DFT results

Ba2CuAgC [P4/mmm] / MACE-MPA-0 (machine-learned potential) / C44 7.27 GPa / isotropic Poisson ratio (VRH) 0.314 / longitudinal sound speed in the polycrystalline material 3.077 km s⁻¹ / polycrystalline shear wave velocity 1.602 km s⁻¹ / Debye temperature derived from elastic moduli 178.0 K